First-principles data

Hf7VSi8 (space group Pmmm) by PBEsol → near-Fermi-level density of states (DOS, window half-width ≈ 0.4 eV) 0.555 states/eV per atom
ordered CuS0.5Se0.5 (space group P3m1), (0001)-plane biaxial strain: -2.25% by r²SCAN → near-Fermi-level density of states (DOS, window half-width ≈ 0.4 eV) 0.316 states/eV per atom
Mo5B2Si T2 phase, (001)-plane biaxial strain: +2.4% by r2SCAN+SOC → near-Fermi-level density of states (DOS, window half-width ≈ 0.4 eV) 0.607 states/eV per atom
ordered Ta0.625Nb0.375C (space group R-3m) by PBEsol → near-Fermi-level density of states (DOS, window half-width ≈ 0.4 eV) 0.331 states/eV per atom
Li5In3O4 (space group C2/m) by WC → near-Fermi-level density of states (DOS, window half-width ≈ 0.4 eV) 0.184 states/eV per atom
PbCdTi2 (space group I4/mmm) by SCAN → near-Fermi-level density of states (DOS, window half-width ≈ 0.4 eV) 0.782 states/eV per atom
ordered TiGe0.5Si1.5 (space group P2/c), (001)-plane biaxial strain: +1% by LDA → near-Fermi-level density of states (DOS, window half-width ≈ 0.4 eV) 0.353 states/eV per atom
TiRu3O8 (space group Immm), -0.8% biaxial strain in the (001) plane by LAK → near-Fermi-level density of states (DOS, window half-width ≈ 0.4 eV) 0.603 states/eV per atom
PbSi2S (space group Cm), under an applied pressure of 1.5 GPa by LDA → near-Fermi-level density of states (DOS, window half-width ≈ 0.4 eV) 0.317 states/eV per atom
SrBiNO2 (space group I4/mcm) by r²SCAN (remark: doubtful) → near-Fermi-level density of states (DOS, window half-width ≈ 0.4 eV) 0.293 states/eV per atom
NbMoW2S8 (space group P-6m2) by GFN1-xTB (tight binding) → near-Fermi-level density of states (DOS, window half-width ≈ 0.4 eV) 0.240 states/eV per atom, isotropic shear modulus μ (Hill approximation) 27.10 GPa, E_VRH 70.42 GPa, elastic constant C11 167.4 GPa, elastic constant C12 40.17 GPa, elastic constant C13 14.04 GPa
cementite (Fe3C), under uniaxial strain of +1% in the [001] direction by RPBE → near-Fermi-level density of states (DOS, window half-width ≈ 0.4 eV) 0.824 states/eV per atom, spin polarization ratio near the Fermi energy -26.71 %, largest single-site spin moment (m_max) 2.027 μ_B
In3NAsSb (space group P3m1), under an applied pressure of 1.5 GPa by r²SCAN → near-Fermi-level density of states (DOS, window half-width ≈ 0.4 eV) 0.121 states/eV per atom
Al8Ni7Co (space group Pmmm), (001)-plane biaxial strain: -1% by PBEsol → near-Fermi-level density of states (DOS, window half-width ≈ 0.4 eV) 0.472 states/eV per atom, spin polarization ratio near the Fermi energy -1.56 %, largest single-site spin moment (m_max) 0.399 μ_B
NbWO4 (space group P2_1/c) by PBE → near-Fermi-level density of states (DOS, window half-width ≈ 0.4 eV) 0.441 states/eV per atom
HfTi4Nb2N7 (space group R3m) by optB88-vdW → near-Fermi-level density of states (DOS, window half-width ≈ 0.4 eV) 0.417 states/eV per atom